Simulation summary

Within r²SCAN with HSE06's shift, amorphous Ge42Te30S28 (remark: a learned potential made the glass) is found to have a refractive index at 1550 nm of 3.649.

amorphous (SiO2)0.913(Ta2O5)0.087 was studied in a learned potential, where its ρ equals 2.954 g cm⁻³, its atomic number density equals 63.848 atoms/nm³ and its average cation CN equals 4.178.

amorphous Ge38Te24S38 was studied in r²SCAN+rVV10 (remark: a learned potential made the glass; this method failed its lab check; its conductivities tend to be low), where its κ_AF(300 K) equals 0.166 W m⁻¹ K⁻¹ and its thermal diffusivity at 300 K equals 0.125 mm²/s.

Within r²SCAN+rVV10, amorphous (SiO2)0.746(ZrO2)0.173(Al2O3)0.081 (remark: a learned potential made the glass) is found to have a Cahill-Pohl minimum thermal conductivity at 300 K of 1.0 W m⁻¹ K⁻¹, a Cahill-Pohl minimum thermal conductivity at high temperature of 1.2 W m⁻¹ K⁻¹, a longitudinal speed of sound of 5.83 km/s and a transverse sound velocity of 3.34 km/s.